Simulation summary

LaSiBO5 (space group P3_1, #144), substitutional P on the Si site
functional: hybrid DFT (HSE06)
(+1/−1) level relative to the valence band maximum: 4.87 eV
(+1/−1) level's depth below the conduction band minimum: 2.30 eV
(−1/−3) level relative to the valence band maximum: 5.93 eV
(−1/−3) level's depth below the conduction band minimum: 1.25 eV

CuAl3P2Se2 (space group P-4m2, #115), vacancy on the Se sublattice
functional: hybrid DFT (HSE06)
(+2/0) level relative to the valence band maximum: 0.31 eV
(+2/0) level's depth below the conduction band minimum: 1.60 eV
(0/−1) level relative to the valence band maximum: 1.07 eV
(0/−1) level's depth below the conduction band minimum: 0.83 eV
(−1/−2) level relative to the valence band maximum: 1.75 eV
(−1/−2) level's depth below the conduction band minimum: 0.16 eV